YHf2Ta6N10 (Pm, #6) was studied in the learned potential PET-MAD (at PBEsol's structures), where its formation energy by a learned potential equals -1.453 eV per atom, its height above the mixture of other formulas by a learned potential equals 73 meV per atom and its pressure by a learned potential at DFT's cell equals 4.4 GPa.